DFT results

Compound; Symmetry; System; Method; Result
MoV7; R-3m, no. 166; Fe_Mo, site fraction 1/4; PBEsol; DOS within ~0.4 eV of EF 1.378 states/eV per atom
Ga3ZnRh4La2; P-4m2, no. 115; neutral V_Rh (site 2 of 3), calculated in a cell of 30 atoms; HSE06; DOS within ~0.4 eV of EF 0.444 states/eV per atom
AgPt2Mg4; R-3m, no. 166; -; r2SCAN+rVV10; DOS within ~0.4 eV of EF 0.326 states/eV per atom
FePtCuNi2; Pm; -; r2SCAN; "DOS within ~0.4 eV of EF 0.850 states/eV per atom; spin polarization around the Fermi energy -61.54 %; highest spin moment of any atom 3.010 Bohr magnetons"
NiPdTl12; I4/mmm; -; PBEsol; "DOS within ~0.4 eV of EF 0.495 states/eV per atom; frequency of the highest optical mode at Γ in the computed cell 125.5 cm^-1"
TiNb2Pt; P42/mmc; Fe substituting for Pt, 1 in 8; r2SCAN; DOS within ~0.4 eV of EF 0.775 states/eV per atom
TiHf5C3N3; P3m1, no. 156; B_N (site 2 of 3), site fraction 1/9; BEEF-vdW; DOS within ~0.4 eV of EF 0.238 states/eV per atom
Pt2Te; P6_3/mmc, no. 194; I_Te, site fraction 1/8; HISS; DOS within ~0.4 eV of EF 0.356 states/eV per atom
D022 titanium trialuminide; -; Mg_Ti, Mg doping level: 20%; r2SCAN; DOS within ~0.4 eV of EF 0.368 states/eV per atom
Al2Ca6O; C2/m, no. 12; neutral O_i, calculated in a cell of 36 atoms; BEEF-vdW; DOS within ~0.4 eV of EF 0.665 states/eV per atom
Al3ZnAu4Sr2; C222, no. 21; -; PBEsol; DOS within ~0.4 eV of EF 0.500 states/eV per atom
Ba2CaPt7B2; C2/m; neutral Pt interstitial, 36-atom cell; BEEF-vdW; DOS within ~0.4 eV of EF 0.287 states/eV per atom